Simulation summary

| Formula | Symmetry | Method | Result |
|---|---|---|---|
| Rb4PaU3S8 | R-3m | r2SCAN+rVV10 | 4p orbital population per Rb atom (occupied states) 6.0; Rb 4p-band center vs. E<sub>F</sub> (occupied states) -12.59 eV; 6d orbital population per Pa atom (occupied states) 2.5; 5f orbital population per Pa atom (occupied states) 1.8; Pa 5f-band center vs. E<sub>F</sub> (occupied states) -1.23 eV; 6d orbital population per U atom (occupied states) 2.2 |
| Ta6V3Fe3C2 | Imm2 | r2SCAN | 2p orbital population per C atom (occupied states) 3.3; C 2p-band center vs. E<sub>F</sub> (occupied states) -4.63 eV |
| Am2TiO4 | I4/mmm | r2SCAN+U | 2p orbital population per O atom (occupied states) 4.8; O 2p-band center vs. E<sub>F</sub> (occupied states) -5.40 eV |
| BaMgPdSn<sub>2</sub> | I-4m2 | r2SCAN | 5p orbital population per Ba atom (occupied states) 6.0; Ba 5p-band center vs. E<sub>F</sub> (occupied states) -13.48 eV; 4d orbital population per Pd atom (occupied states) 9.5; Pd 4d-band center vs. E<sub>F</sub> (occupied states) -2.58 eV; 5s orbital population per Sn atom (occupied states) 1.6; Sn 5s-band center vs. E<sub>F</sub> (occupied states) -7.28 eV |
| TiNb<sub>2</sub>Te<sub>6</sub> | C2/m | r2SCAN+rVV10 | 5p orbital population per Te atom (occupied states) 4.2; Te 5p-band center vs. E<sub>F</sub> (occupied states) -2.97 eV |
| CaMg3Br8 | R-3m | r2SCAN+rVV10 | 4p orbital population per Br atom (occupied states) 5.7; band center ε_4p − E<sub>VBM</sub> of occupied Br states -1.45 eV |
| Zr<sub>2</sub>IrPt | Pmc2<sub>1</sub> | r2SCAN | 4d orbital population per Zr atom (occupied states) 2.9; Zr 4d-band center vs. E<sub>F</sub> (occupied states) -2.77 eV; 5d orbital population per Ir atom (occupied states) 8.0; Ir 5d-band center vs. E<sub>F</sub> (occupied states) -3.01 eV; 5d orbital population per Pt atom (occupied states) 8.9; Pt 5d-band center vs. E<sub>F</sub> (occupied states) -4.04 eV |
| calcium pyroniobate | C2/m | r2SCAN | 4d orbital population per Nb atom (occupied states) 2.6; band center ε_4d − E<sub>VBM</sub> of occupied Nb states -2.75 eV; 2p orbital population per O atom (occupied states) 5.0; band center ε_2p − E<sub>VBM</sub> of occupied O states -1.48 eV |